First-principles data

F₇LaPb₂ (#156)
functional: HSE06
magnetic moment: 0.00 μB per atom

F₂OTi (#38)
functional: r2SCAN+U
magnetic moment: 0.00 μB per atom

Nb2CCl2 (P-3m1)
functional: r2SCAN+rVV10
magnetic moment: 0.00 μB per atom

Ga₂Mn₆Pt₇ (#107)
functional: r2SCAN
magnetic moment: 0.00 μB per atom